With r²SCAN, we obtain for a La_Hf-Cu_i pair in m-HfO2 (defect charge of +2) (remark: such values missed their lab check, which had only other elements; the frozen core may make Hf's shifts 10 to 20% too large) a Hf 4f XPS binding energy shift from the pristine host (initial-state approximation, one atom 2.4 Å away from the defect center) of 0.45 eV, a Hf 4f XPS binding energy shift from the pristine host (initial-state approximation, one atom 2.7 Å away from the defect center) of 0.66 eV, a Hf 4f XPS binding energy shift from the pristine host (initial-state approximation, one atom 3.9 Å away from the defect center) of 0.52 eV and a Hf 4f XPS binding energy shift from the pristine host (initial-state approximation, one atom 4.2 Å away from the defect center) of 0.66 eV.